First-principles data

Task: estimate the LDA result for a bilayer of GaSe-type Ga2SSe (Se-Ga-Ga-S from the bottom) on PtSe2 in AbC CbbC stacking (anion positions in capital letters, lowest plane first, strained to remove the lattice mismatch) (remark: not checked against measurements).
Answer: energy relative to AbC AccA stacking 73.18 meV per unit cell, interlayer spacing between the facing atomic planes 3.750 Å and electrostatic potential step (vacuum above minus below) -139.4 mV